Calculated properties

* Ba3In4Sn2 in C2/m: r²SCAN electrons per atom (filled shells, Ba 5p) 6.0, band centre from the Fermi level (filled shells, Ba 5p) -14.03 eV, electrons per atom (filled shells, In 5s) 1.2, band centre from the Fermi level (filled shells, In 5s) -5.70 eV, electrons per atom (filled shells, In 5p) 2.5, band centre from the Fermi level (filled shells, In 5p) -2.25 eV
* MgBeSn2As4 in I-4: r2SCAN+rVV10 electrons per atom (filled shells, Sn 5s) 1.3, band centre from the valence band top (filled shells, Sn 5s) -7.78 eV, electrons per atom (filled shells, Sn 5p) 2.2, electrons per atom (filled shells, As 4s) 1.6, band centre from the valence band top (filled shells, As 4s) -10.68 eV, electrons per atom (filled shells, As 4p) 3.9
* Ni4Zn9 in I-43m: r²SCAN electrons per atom (filled shells, Ni 3d) 9.0, band centre from the Fermi level (filled shells, Ni 3d) -1.90 eV, electrons per atom (filled shells, Zn 3d) 10, band centre from the Fermi level (filled shells, Zn 3d) -7.68 eV
* La3CrTi3O12 in P1: r2SCAN+U electrons per atom (filled shells, La 5d) 1.1, band centre from the valence band top (filled shells, La 5d) -3.46 eV, electrons per atom (filled shells, La 4f) 0.2, band centre from the valence band top (filled shells, La 4f) -2.43 eV, electrons per atom (filled shells, Cr 3d) 4.0, band centre from the valence band top (filled shells, Cr 3d) -2.09 eV